We ran HSE06 on hexagonal MgTi5 (space group No. 187) and found that its mean density of states in a window of roughly ±0.2 eV centred on E_F is 0.514 states/eV per atom.
When tetragonal GePSr (space group No. 129) is calculated with HSE06, the mean density of states in a window of roughly ±0.2 eV centred on E_F is 0.240 states/eV per atom.
When orthorhombic MnPt (space group No. 51) is calculated with r2SCAN (remark: not the ground state; doubtful), the E_form is -0.66 eV/atom.
We ran PET-MAD-S 1.6+D3(BJ) (machine-learned potential) on orthorhombic ordered In0.6Al0.4P (space group No. 44) (remark: without LO-TO splitting) and found that its top zone-centre optical mode is 431 cm^-1.